DFT results

We ran r2SCAN on the Nb3Ho2Si4 (110) surface (P21/c) and found that its E_vac − EF is 3.0 eV.
When Mn2Ni5Ge (P4/mmm) is calculated with r2SCAN, the incompressibility is 177 GPa.
We ran r2SCAN on Al2Te3 (Cc) and found that its G is 18 GPa and its elastic modulus is 45 GPa.
When Dy2Se2S (Immm) is calculated with r2SCAN+rVV10, the G is 29 GPa and the elastic modulus is 74 GPa.
We ran r2SCAN on PtLaSr2 (P4/nmm) and found that its cell volume per atom is 42 Å³ per atom.
We ran r2SCAN on Zr6C2N (P42/mnm) and found that its total magnetic moment per atom is 0.0 μB/atom.
We ran PBEsol on Cu2OsHf3 (P-3m1) and found that its density is 14.26 g cm⁻³, its decomposition energy (negative if stable) is 10 meV per atom and its electronic density of states at the Fermi level N(EF) is 0.68 per eV per atom.
When the fluorine interstitial in Cu4ZrGdSi4 (P4/mmm) is calculated with r2SCAN (remark: with the framework broken), the binding energy of a single interstitial F atom is 0.82 eV.
We ran r2SCAN+D4 on LiC12 (P6/mmm) and found that its cell volume per atom is 9 Å³ per atom.
When Pd6MnZr (P4/mmm) is calculated with r2SCAN, the ΔHf is -0.6 eV atom⁻¹.
We ran r2SCAN on Ta11Li60PO60 (C2/m) and found that its total magnetic moment per atom is 0.0 μB/atom.
When MgSr2TeO6 (C2/m) is calculated with r2SCAN+U, scaled to measurement, the r2SCAN+U-derived photon energy of Mn(II) emission is 2.01 eV.
We ran DD-RSH-CAM with spin-orbit coupling on PbMgP2 (I-42d) and found that its calculated E_gap is 1.1 eV.
When Pb4Th5 (P63/mcm) is calculated with r2SCAN, the density is 11.88 g cm⁻³, the decomposition energy (negative if stable) is -55 meV per atom, the cohesive energy (E_coh) is 5.06 eV atom⁻¹ and the electronic density of states at the Fermi level N(EF) is 0.64 per eV per atom.
When the ordered V5Ge1.5Si1.5 (113) surface (Fmm2) is calculated with r2SCAN, the surface energy is 2.1 J m⁻².
When the (10-10) surface of EuZn5 (P6/mmm) is calculated with r2SCAN, the adsorption energy of the undissociated NH3 molecule with the r²SCAN meta-GGA is -0.74 eV.